compound & space group & case & functional & remark & highest Γ-point phonon frequency [cm^-1] \\
\hline
SrMgAl4 & P6/mmm & +2% uniaxial strain along [11-20] & PET-MAD-S 1.6 (machine-learned potential) & without LO-TO splitting & 315 \\
triclinic CdHgIn2F10 & P-1, triclinic & in the unit cell of ZnHgIn2F10 & DFT (r2SCAN) & without LO-TO splitting & 573 \\